First-principles data

At the r2SCAN on r2SCAN+rVV10 geometries level, a C atom (in C11H20O2; bonded to 2 C and O) of reacted 2,2,6,6-tetramethyl-3,5-heptanedione (enol) (turned into C12H23O2 (with CH3 from the slab, on Si)) on amorphous SiO2 surface with Si-CH3 species at an areal density of 4.1 nm⁻² (adsorbed at an areal density of 0.34/nm²) (remark: one small patch, and a learned potential made the glass; other products may be lower) shows a ground-state partial charge on C from Bader analysis of 0.47 e, a Bader atomic charge q(C) in the core-hole final state, hole charge counted of -0.61 e and a number of electrons gained by the adsorbate on core-hole formation from Bader analysis, which overestimates the charge transfer of 0.17.